DFT results

Crystal & Space group & Case & Method & Remark & Strain energy [meV per atom] \\
\hline
ordered Ta0.5Nb0.5WS2Se2 & P-6m2 & +1.6% biaxial (0001) strain at constant perpendicular cell length & WC & doubtful: it includes the strain energy of another functional's geometry & 3.679 \\